Calculated properties

Formula  Space group  measured  Theory  Remark  Result
orthorhombic Sr₂Ba₂SeTe₃  Cmmm  -  PBEsol+D3(BJ)  -  shear modulus (VRH average) 22.49 GPa; Young's modulus E in the Hill approximation 56.71 GPa; Hill-averaged Poisson ratio 0.261; isotropic aggregate VP 3.633 km s⁻¹; polycrystalline transverse sound velocity 2.067 km s⁻¹; elastic Debye temperature θD 207.3 K
monoclinic GaHg₂AgS₂Se₂  Cm  -  SevenNet-0 (machine-learned potential)  -  shear modulus (VRH average) 7.56 GPa; Young's modulus E in the Hill approximation 20.22 GPa; Hill-averaged Poisson ratio 0.338; isotropic aggregate VP 2.239 km s⁻¹; polycrystalline transverse sound velocity 1.109 km s⁻¹; elastic Debye temperature θD 123.5 K
trigonal Al₄In₂P₃Sb₃  P3m1  -  PBEsol  -  shear modulus (VRH average) 28.42 GPa; Young's modulus E in the Hill approximation 73.37 GPa; C11 98.68 GPa; C12 40.07 GPa; C13 32.61 GPa
Rh3Cu2Ag2  Cmcm  -  MACE-MPA-0 (machine-learned potential)  -  shear modulus (VRH average) 51.34 GPa; Young's modulus E in the Hill approximation 136.0 GPa; largest normal-mode wavenumber at the simulation cell's Brillouin-zone center 190.3 cm⁻¹; excess enthalpy over a mechanical mixture of I4/mmm Rh₃Cu₄ and I4/mmm Rh₃Ag₄ 44.23 meV/atom; Hill-averaged Poisson ratio 0.325; isotropic aggregate VP 4.349 km s⁻¹
tetragonal Al₄NPAs₂  I4̄2m  -  r²SCAN  -  shear modulus (VRH average) 58.49 GPa; Young's modulus E in the Hill approximation 147.3 GPa; C11 156.0 GPa; C12 75.74 GPa; C13 76.31 GPa; C33 148.3 GPa
Ta2Fe3Co  P63/mmc  -  MACE-MPA-0 (machine-learned potential)  -  shear modulus (VRH average) 61.84 GPa; Young's modulus E in the Hill approximation 167.1 GPa; C11 280.3 GPa; C12 141.9 GPa; C13 133.6 GPa; C33 305.7 GPa
monoclinic ordered Ga₂Se₁.₅Te₁.₅  Cm  -  PBEsol  -  shear modulus (VRH average) 17.85 GPa; Young's modulus E in the Hill approximation 44.11 GPa; Hill-averaged Poisson ratio 0.236; isotropic aggregate VP 3.102 km s⁻¹; polycrystalline transverse sound velocity 1.824 km s⁻¹
monoclinic AgRbCl₃  C2/c  -  SevenNet-l3i5 (machine-learned potential)  doubtful: it relaxed to a cell whose proportions differ from the given one's by over 8%  shear modulus (VRH average) 7.01 GPa; Young's modulus E in the Hill approximation 17.50 GPa; largest normal-mode wavenumber at the simulation cell's Brillouin-zone center 286.6 cm⁻¹; Hill-averaged Poisson ratio 0.249; isotropic aggregate VP 2.697 km s⁻¹; polycrystalline transverse sound velocity 1.559 km s⁻¹
orthorhombic Nb₂MnGe  Ama2  -  PET-OMat-S (machine-learned potential)  -  shear modulus (VRH average) 74.34 GPa; Young's modulus E in the Hill approximation 195.2 GPa; largest normal-mode wavenumber at the simulation cell's Brillouin-zone center 310.7 cm⁻¹; excess enthalpy over a mechanical mixture of Pm3̄n Mn₃Ge and Pm3̄n Nb₃Ge 27.04 meV/atom; Hill-averaged Poisson ratio 0.313; isotropic aggregate VP 5.702 km s⁻¹
hexagonal Fe₆MgP₄  P6̄m2  -  SevenNet-0 (machine-learned potential)  -  shear modulus (VRH average) 33.34 GPa; Young's modulus E in the Hill approximation 92.65 GPa; C11 171.6 GPa; C12 116.3 GPa; C13 131.0 GPa; C33 155.4 GPa
monoclinic Ni₅Pd₂Pt₂  C2/m  -  EAM (force field)  -  shear modulus (VRH average) 53.53 GPa; Young's modulus E in the Hill approximation 146.8 GPa; Hill-averaged Poisson ratio 0.372; isotropic aggregate VP 4.455 km s⁻¹; polycrystalline transverse sound velocity 2.013 km s⁻¹; elastic Debye temperature θD 291.0 K
CsPbTlBr6  P312  -  PBEsol  -  shear modulus (VRH average) 2.79 GPa; Young's modulus E in the Hill approximation 7.66 GPa; C11 18.21 GPa; C12 13.00 GPa; C13 7.92 GPa
orthorhombic MgRb₂CsBr₅  Immm  -  MACE-MPA-0 (machine-learned potential)  -  shear modulus (VRH average) 6.39 GPa; Young's modulus E in the Hill approximation 16.48 GPa; Hill-averaged Poisson ratio 0.290; isotropic aggregate VP 2.510 km s⁻¹; polycrystalline transverse sound velocity 1.365 km s⁻¹; elastic Debye temperature θD 133.5 K
V2MnPd8  C2/m  -  SevenNet-l3i5 (machine-learned potential)  -  shear modulus (VRH average) 39.56 GPa; Young's modulus E in the Hill approximation 108.4 GPa; Hill-averaged Poisson ratio 0.370; isotropic aggregate VP 4.343 km s⁻¹; polycrystalline transverse sound velocity 1.970 km s⁻¹; elastic Debye temperature θD 268.6 K
triclinic Al₃Ga₂InSb₄P₂  P1  -  PET-OMAD-S+D3(BJ) (machine-learned potential)  -  shear modulus (VRH average) 28.48 GPa; Young's modulus E in the Hill approximation 73.85 GPa; largest normal-mode wavenumber at the simulation cell's Brillouin-zone center 411.7 cm⁻¹; excess enthalpy over a mechanical mixture of R3 InGa₂Al₃Sb₆ and R3 InGa₂Al₃P₆ 29.01 meV/atom; Hill-averaged Poisson ratio 0.296; Vickers hardness predicted by an empirical model 4.301 GPa
tetragonal boron monophosphide  P4₂/mnm  BP (F-43m): shear modulus = 136 GPa, Young's modulus = 324 GPa  PET-MAD-S 1.6 (machine-learned potential)  -  shear modulus (VRH average) 128.5 GPa; Young's modulus E in the Hill approximation 302.7 GPa; C11 318.5 GPa; C12 83.11 GPa; C13 48.70 GPa; C33 417.0 GPa
Mg4W3TeO16  C2  -  PET-OMat-S+D3(BJ) (machine-learned potential)  -  shear modulus (VRH average) 74.27 GPa; Young's modulus E in the Hill approximation 189.1 GPa; largest normal-mode wavenumber at the simulation cell's Brillouin-zone center 881.4 cm⁻¹; excess enthalpy over a mechanical mixture of P2/c MgWO₄ and P2/c MgTeO₄ -1.827 meV/atom; Hill-averaged Poisson ratio 0.273; isotropic aggregate VP 6.104 km s⁻¹
tetragonal IrSc₂Mg  P4/mmm  -  PET-OMAD-S (machine-learned potential)  doubtful: it relaxed to a cell whose proportions differ from the given one's by over 8%  shear modulus (VRH average) 27.62 GPa; Young's modulus E in the Hill approximation 72.33 GPa; C11 112.6 GPa; C12 53.94 GPa; C13 60.72 GPa; C33 57.03 GPa
hexagonal ZrScSe₃  P6̄c2  -  SevenNet-0 (machine-learned potential)  -  shear modulus (VRH average) 22.52 GPa; Young's modulus E in the Hill approximation 53.83 GPa; C11 54.00 GPa; C12 17.17 GPa; C13 10.22 GPa; C33 84.49 GPa
V4FeS4  I4/m  -  MACE-MPA-0 (machine-learned potential)  -  shear modulus (VRH average) 47.05 GPa; Young's modulus E in the Hill approximation 125.7 GPa; C11 190.6 GPa; C12 101.4 GPa; C13 88.88 GPa; C33 208.5 GPa
monoclinic In₃AlSc₄Y₂N₁₀  C2  -  SevenNet-0 (machine-learned potential)  -  shear modulus (VRH average) 81.64 GPa; Young's modulus E in the Hill approximation 211.5 GPa; largest normal-mode wavenumber at the simulation cell's Brillouin-zone center 600.0 cm⁻¹; excess enthalpy over a mechanical mixture of C2/m YSc₂In₂N₅ and C2/m YSc₂Al₂N₅ 8.241 meV/atom; Hill-averaged Poisson ratio 0.295; isotropic aggregate VP 6.933 km s⁻¹
orthorhombic ordered Ta₁.₅Nb₀.₅Ru  Amm2  -  r²SCAN  -  shear modulus (VRH average) 75.37 GPa; Young's modulus E in the Hill approximation 205.0 GPa; excess enthalpy over a mechanical mixture of I4/mmm Ta₂Ru and I4/mmm Nb₂Ru -1.629 meV/atom; Hill-averaged Poisson ratio 0.360; isotropic aggregate VP 4.950 km s⁻¹; polycrystalline transverse sound velocity 2.315 km s⁻¹
monoclinic Ga₂MgSe₂Te₂  C2  -  PET-OMat-S+D3(BJ) (machine-learned potential)  -  shear modulus (VRH average) 18.31 GPa; Young's modulus E in the Hill approximation 46.81 GPa; Hill-averaged Poisson ratio 0.279; isotropic aggregate VP 3.498 km s⁻¹; polycrystalline transverse sound velocity 1.938 km s⁻¹; elastic Debye temperature θD 211.5 K
monoclinic PtCs₂IClBr₂  Pm  -  HSE06  -  shear modulus (VRH average) 4.91 GPa; Young's modulus E in the Hill approximation 12.26 GPa; excess enthalpy over a mechanical mixture of Pmm2 Cs₂PtCl₂Br₂ and Pmm2 Cs₂PtI₂Br₂ 1.448 meV/atom; Hill-averaged Poisson ratio 0.249; isotropic aggregate VP 1.866 km s⁻¹; polycrystalline transverse sound velocity 1.079 km s⁻¹
tetragonal Mo₈V  I4/mmm  -  SevenNet-0 (machine-learned potential)  -  shear modulus (VRH average) 15.21 GPa; Young's modulus E in the Hill approximation 44.70 GPa; C11 312.9 GPa; C12 212.0 GPa; C13 210.9 GPa; C33 314.4 GPa
tetragonal CdMgCs₂Sb₂  P4̄m2  -  r²SCAN  -  shear modulus (VRH average) 11.46 GPa; Young's modulus E in the Hill approximation 28.70 GPa; C11 45.71 GPa; C12 7.19 GPa; C13 11.41 GPa; C33 26.06 GPa
triclinic Zn₂HgMgTe₃Se  P1  -  HSE06  -  shear modulus (VRH average) 19.28 GPa; Young's modulus E in the Hill approximation 50.66 GPa; excess enthalpy over a mechanical mixture of I4̄ MgHgZn₂Te₄ and I4̄ MgHgZn₂Se₄ 8.708 meV/atom; Hill-averaged Poisson ratio 0.314; isotropic aggregate VP 3.542 km s⁻¹; polycrystalline transverse sound velocity 1.846 km s⁻¹
monoclinic ordered Ba₀.₁₂₅Ca₀.₈₇₅Pb₂  Pm  -  PET-MAD-S 1.6 (machine-learned potential)  -  shear modulus (VRH average) 8.97 GPa; Young's modulus E in the Hill approximation 24.74 GPa; largest normal-mode wavenumber at the simulation cell's Brillouin-zone center 169.6 cm⁻¹; Hill-averaged Poisson ratio 0.379; isotropic aggregate VP 2.376 km s⁻¹; polycrystalline transverse sound velocity 1.049 km s⁻¹
rhombohedral zirconium(IV) selenide  R3̄m  -  PET-MAD-S 1.6+D3(BJ) (machine-learned potential)  -  shear modulus (VRH average) 19.73 GPa; Young's modulus E in the Hill approximation 49.90 GPa; C11 117.4 GPa; C12 22.11 GPa; C13 9.99 GPa; C33 41.54 GPa
tetragonal Pt₈Sb  I4/mmm  -  SevenNet-0 (machine-learned potential)  -  shear modulus (VRH average) 26.22 GPa; Young's modulus E in the Hill approximation 75.62 GPa; C11 262.1 GPa; C12 187.2 GPa; C13 205.9 GPa; C33 235.2 GPa
tetragonal Rh₃Ru  P4/mmm  -  SevenNet-0 (machine-learned potential)  -  shear modulus (VRH average) 55.79 GPa; Young's modulus E in the Hill approximation 155.9 GPa; C11 344.6 GPa; C12 190.9 GPa; C13 229.9 GPa; C33 286.0 GPa
tetragonal InZnAu₂Ba  I4̄m2  -  PET-OMat-S (machine-learned potential)  -  shear modulus (VRH average) 14.59 GPa; Young's modulus E in the Hill approximation 40.04 GPa; C11 65.65 GPa; C12 43.93 GPa; C13 43.05 GPa; C33 80.52 GPa